First-principles data

Crystal	Symmetry	Functional	Longitudinal wave velocity of the polycrystalline aggregate [km/s]	Transverse sound velocity v$_{t}$ of the polycrystalline aggregate [km/s]	θ$_{D}$ from elastic constants [K]
Ca2AlGa3Te8	Pm	PBEsol	3.175	1.815	192.8
half-Heusler IrTiSb	-	PET-OMAD-S+D3(BJ) (machine-learned potential)	4.285	1.960	249.1
orthorhombic AuAg$_{3}$Y$_{4}$Te$_{2}$	Imm2	r2SCAN	3.203	0.952	108.2
orthorhombic PtCu$_{2}$Ru$_{3}$Zr$_{3}$Sc$_{3}$	Imm2	r2SCAN	5.035	2.346	305.0
monoclinic B$_{3}$PAsSb	Cm	PBEsol	7.605	4.836	654.3
orthorhombic Al$_{3}$AsSb$_{2}$	Imm2	PBEsol	4.968	2.784	307.9
monoclinic AlCrMnB$_{2}$	C2/m	r2SCAN	9.427	5.810	915.2
cubic Sc$_{6}$Mg$_{2}$N	Fm-3m	MACE-MPA-0 (machine-learned potential)	5.879	3.018	362.0
cubic AlAgScLi	F-43m	HSE12s	5.674	3.383	433.3
triclinic In$_{2}$YCsBrCl$_{5}$	P1	PBEsol	1.978	0.902	92.72
SnSbSe	Pmn21	PBEsol	3.138	1.348	145.8
cubic RuScNaH$_{6}$	F-43m	PET-OMAD-S (machine-learned potential)	5.615	3.110	507.8
HfThSi2O8	I-4m2	r2SCAN	6.738	3.443	500.7
cubic In$_{3}$CoBa	Pm-3m	SOGGA	3.973	2.263	257.9
cubic PdFe$_{4}$Cr	F-43m	MACE-MPA-0 (machine-learned potential)	6.187	3.345	477.6
orthorhombic Ni$_{4}$LaGe	Cmmm	PBEsol	5.089	2.555	351.9